Simulation summary

(110) SrNaAs surface (F-43m, #216), film 12.6 angstroms in thickness by revTPSS → calculated band gap 1.00 eV
(110) inverse Heusler AlCoFe2 surface, film 4.0 angstroms in thickness by PBEsol → calculated band gap 0.00 eV
(110) AgRh2Si surface (P4/mmm, #123), film 8.1 angstroms in thickness by r2SCAN+SOC → calculated band gap 0.00 eV
NiCaPN, thin (100)-oriented layer, approximately 7 Å thick, indexed in the ordered unit cell, with Pb on the outermost Ca sites by PBEsol → calculated band gap 0.00 eV
(11-20) KAsF6 surface (R-3m, #166), film 15.0 angstroms in thickness by HISS → calculated band gap 9.41 eV
laurite (RuS2) by HSE06@PBE → calculated band gap 1.45 eV; vs lab value: band gap = 1.38 eV
(110) Al2Ir3Mo surface (P4/mmm, #123), film 10.2 angstroms in thickness by r2SCAN+SOC → calculated band gap 0.00 eV
(110) CuRu4Zr5 surface (P4/mmm, #123), film 6.8 angstroms in thickness by HSE06 → calculated band gap 0.00 eV